otherwise H-covered Si(001)-2×1 with unrebonded SB steps, reaction BCl3(g) → BCl2* + Cl* (dissociative adsorption) at two neighbouring atoms of a step's edge (bare Si and bare Si), 4.73 nm² cell by r2SCAN+rVV10 => change in the pre-reaction adsorption energy on including ZPE 0.01 eV, ΔZPE of reaction (separated reactants → product) 0.03 eV